Task: estimate the r2SCAN result for VSc$_{3}$O$_{6}$ (space group R3).
Answer: density 4.164 g/cm³, mean distance to the nearest neighbour 2.035 Å, lattice constant a 5.263 Å, lattice constant c 14.06 Å, mean distance from V to its 6 nearest neighbours 2.034 Å and mean distance from Sc to its 6 nearest neighbours 2.124 Å

Q: What does r2SCAN give for SnCdAg$_{2}$Se$_{2}$S$_{2}$ (space group Pm)?
A: The volume is 26.4 Å³/atom.

Task: estimate the PBEsol result for Bi$_{3}$Y$_{3}$La$_{3}$Te$_{2}$Se (space group Cm) (at 2 GPa).
Answer: density of states within about 0.4 eV of the Fermi level 0.459 states/eV per atom

Task: estimate the r2SCAN result for SnCs$_{2}$Br$_{3}$ClI$_{2}$ (space group Fmm2).
Answer: density 4.273 g/cm³, mean distance to the nearest neighbour 2.938 Å, lattice constant a 10.92 Å, lattice constant b 11.46 Å, lattice constant c 11.35 Å and mean distance from Br to its nearest neighbour 2.646 Å

Q: What does PBEsol give for BaFeSO (space group P21/m) (remark: doubtful: it relaxed to a cell whose proportions differ from the given one's by over 8%)?
A: The shear modulus (Hill average) is 39.93 GPa, the Young's modulus (Hill average) is 99.88 GPa, the highest zone-centre vibration of the computed cell is 638.0 cm⁻¹, the largest spin moment on one atom is 2.662 μB, the Poisson's ratio (Hill average) is 0.251 and the longitudinal speed of sound in a polycrystal is 4.690 km/s.

Task: estimate the PBEsol result for Ta$_{4}$Sr$_{2}$Ca$_{5}$BaO$_{18}$ (space group P$\bar{6}$) (remark: doubtful).
Answer: hole mass (harmonic mean over directions) 3.484 m_e

Q: What does LDA give for TaHf$_{3}$O (space group Pm$\bar{3}$m)?
A: The calculated band gap is 0.00 eV.

Q: What does PBEsol give for Zn$_{3}$BeO$_{4}$ (space group I$\bar{4}$2m) (at 7.5 GPa)?
A: The lowest optical phonon at the zone centre (negative if imaginary) is 132.4 cm⁻¹.

Task: estimate the PBEsol result for ZnBa$_{2}$F$_{6}$ (space group P$\bar{3}$m1) (+1.5% uniaxial strain along [0001]) (remark: without LO-TO splitting).
Answer: highest zone-center phonon frequency 444 cm-1

Task: estimate the HSE06 result for Sc4Ga3N7 (space group Immm).
Answer: calculated smallest direct gap 2.353 eV

Q: What does PBEsol give for CoGaSn (space group F-43m) (remark: without LO-TO splitting)?
A: The highest zone-center phonon frequency is 211 cm-1.

Task: estimate the HISS result for Ag$_{3}$Y$_{2}$ (space group I4/mmm).
Answer: calculated band gap 0.00 eV